Calculated properties

Task: estimate the r2SCAN+D3(BJ) result for MgCu5 (P-62m).
Answer: electronic DOS in a window of about ±0.2 eV centered on the Fermi energy 0.283 states/eV per atom